Computed values

PBEsol on HSE06 geometries predicts that a C–O defect pair (C_N–O_N) in h-boron nitride (at the measured lattice, charge +1, spin 1/2, about Cs symmetry, nucleus: B with 2 N at 1.43 to 1.44 Å and 1 C at 1.51 Å, 1.51 Å from the atom with the most spin) has an isotropic component of the boron-11 hyperfine interaction of -14.5 MHz, a ¹¹B anisotropic hyperfine constant b (A∥ = a + 2b) of -1.58 MHz, a CQ(¹¹B) of 3.85 MHz and a spin-up minus spin-down electron count in the atom's Voronoi cell of 0.026 electrons.